First-principles data

Crystal	Symmetry	System	Method	net spin magnetisation per cell [μ_B]
Na₅MoNO₄	#63	sulfur on the nitrogen site, 1 in 4	r2SCAN	1